Simulation summary

Calculations on amorphous SiO2 with one OH group to six Si, containing one interstitial Cu atom (charge 0, mean over cells' lowest sites) with DD-PBE0 on r2SCAN geometries (remark: not checked against measurements; the glass is a bond-switching model) yield a solution energy relative to an isolated Cu atom of -0.54 eV.